Cd8SSeTe6 (#25), -1% biaxial strain in the (100) plane; PET-OMAD-S (machine-learned potential); E_strained − E_unstrained: 1.392 meV/atom; mean biaxial stress (tension positive): -0.679 GPa
CdCl2 (R-3m), +3% shear strain between [1-100] and [0001]; MACE-MPA-0+D3(BJ) (machine-learned potential); E_strained − E_unstrained: 0.296 meV/atom; τ: 0.126 GPa
ordered Mg0.75Cd0.25O (#221), +1% biaxial strain in the (110) plane; PET-OMAD-S (machine-learned potential); E_strained − E_unstrained: 2.037 meV/atom; mean biaxial stress (tension positive): 3.027 GPa
AuCo2BiO4 (C2/m), -3% biaxial strain in the (001) plane, other dimensions held; GGA-PBEsol (remark: doubtful); E_strained − E_unstrained: 28.55 meV/atom
LiNbO3 (C2/m), -1% biaxial strain in the (001) plane; MACE-MPA-0+D3(BJ) (machine-learned potential); E_strained − E_unstrained: 1.839 meV/atom; mean biaxial stress (tension positive): -2.501 GPa
InGaSeTe (#46), -2.4% biaxial strain in the (001) plane; PET-OMat-S (machine-learned potential); E_strained − E_unstrained: 5.161 meV/atom; mean biaxial stress (tension positive): -1.216 GPa
hcp Ag (P63/mmc), -0.5% uniaxial strain along [0001]; EAM (force field); E_strained − E_unstrained: 0.189 meV/atom; uniaxial stress (tension positive): -0.705 GPa
NbMo3Se8 (Pmm2), +3% uniaxial strain along [001]; r²SCAN+D3(BJ); E_strained − E_unstrained: 8.870 meV/atom; uniaxial stress (tension positive): 4.609 GPa
Mg4Ir10CoNiB4 (P4/m), -3.6% biaxial strain in the (001) plane; MACE-MPA-0 (machine-learned potential); E_strained − E_unstrained: 36.41 meV/atom; mean biaxial stress (tension positive): -12.49 GPa
Sn2WMoS8 (#25), -4.5% biaxial strain in the (100) plane; DFT-LDA (remark: doubtful: it includes the strain energy of another functional's geometry); E_strained − E_unstrained: -12.82 meV/atom
Hg2SnSe4 (#82), -3% biaxial strain in the (001) plane, other dimensions held; DFT-LDA; E_strained − E_unstrained: 15.56 meV/atom; mean biaxial stress (tension positive): -3.333 GPa
4H-carborundum, +4.5% biaxial strain in the (0001) plane; Tersoff (force field); E_strained − E_unstrained: 70.44 meV/atom; mean biaxial stress (tension positive): 22.21 GPa
boron nitride (#216), +1% biaxial strain in the (001) plane; GFN1-xTB (tight binding); E_strained − E_unstrained: 3.048 meV/atom; mean biaxial stress (tension positive): 8.167 GPa
ZnPbO2 (#99), +1.6% uniaxial strain along [110]; vdW-DF-cx (remark: doubtful: it relaxed to a cell whose proportions differ from the given one's by over 8%); E_strained − E_unstrained: 2.417 meV/atom; uniaxial stress (tension positive): 3.254 GPa
In4SbAs2P (#111), -3% biaxial strain in the (110) plane, other dimensions held; SevenNet-0 (machine-learned potential); E_strained − E_unstrained: 17.68 meV/atom; mean biaxial stress (tension positive): -3.338 GPa
FeMoSi2 (#4), +2% biaxial strain in the (001) plane, other dimensions held; MACE-MPA-0 (machine-learned potential); E_strained − E_unstrained: 11.64 meV/atom; mean biaxial stress (tension positive): 6.742 GPa